SrAu2Cu (R-3m), Ni substituting for Cu, 1 in 8
functional: r²SCAN
ΔE_sub: 0.43 eV

NbSn3S8, antimony substitutional on niobium (SbNb) in a sheet, 1 in 4
functional: r²SCAN+SOC
remark: doubtful: it includes the strain energy of another functional's geometry
ΔE_sub: 2.20 eV

FeAl (iron monoaluminide) (#221), tantalum substitutional on iron (TaFe), 1 in 16
functional: PET-OMat-S (machine-learned potential)
ΔE_sub: 1.14 eV

rock-salt ZrC (Fm-3m), Ga substituting for Zr, 1 in 16
functional: GGA-PBEsol
ΔE_sub: 5.83 eV

Hf2S (dihafnium sulfide) (#194), rhenium substitutional on hafnium (ReHf), 1 in 16
functional: PET-MAD-S 1.6 (machine-learned potential)
ΔE_sub: 1.97 eV

Cs4HClBr2 (#10), sulfur substitutional on chlorine (SCl), 1 in 4
functional: r²SCAN+D4
remark: doubtful: it includes the strain energy of another functional's geometry
ΔE_sub: 3.36 eV

AgCl (silver chloride) (#160), sulfur substitutional on chlorine (SCl) (site 2 of 4), 1 in 16
functional: GGA-PBEsol
ΔE_sub: 1.25 eV

Zr3AlC2 MAX phase, gold substitutional on zirconium (AuZr) (6-fold site), 1 in 24
functional: HSE
ΔE_sub: 7.19 eV

Mg2CdHgSe4 (#121), gallium substitutional on mercury (GaHg), 1 in 4
functional: r²SCAN
ΔE_sub: 0.17 eV

chalcopyrite cadmium tin arsenide (#122), sulfur substitutional on arsenic (SAs), 1 in 20
functional: DFT-LDA
remark: doubtful: it includes the strain energy of another functional's geometry
ΔE_sub: -0.47 eV

CaAu2In (#225), mercury substitutional on gold (HgAu), 1 in 16
functional: DFT-LDA
remark: doubtful: it includes the strain energy of another functional's geometry
ΔE_sub: 0.11 eV

Pd2Al (#62), iron substitutional on palladium (FePd) (site 2 of 2), 1 in 16
functional: GGA-PBEsol
ΔE_sub: 1.62 eV

V6MnIn (#200), titanium substitutional on manganese (Ti_Mn), 1 in 4
functional: GGA-PBEsol
ΔE_sub: 0.61 eV

MnAl (Pm-3m), Ag substituting for Al, 1 in 16
functional: BEEF-vdW
remark: doubtful: it includes the strain energy of another functional's geometry
ΔE_sub: 1.55 eV

Ti2TaNbCo12 (P4/mmm), Mn substituting for Ti, 1 in 4
functional: PET-OMat-S (machine-learned potential)
ΔE_sub: 1.38 eV

MgLa2Zn3Al4 (#21), gallium substitutional on aluminum (GaAl) (site 1 of 3), 1 in 12
functional: WC
remark: doubtful: it includes the strain energy of another functional's geometry
ΔE_sub: -0.09 eV